DFT results

[r²SCAN] cubic zinc monosulfide, Na at an interstitial site: QTAIM charge of the Na atom with the defect in the +1 charge state = 0.81 e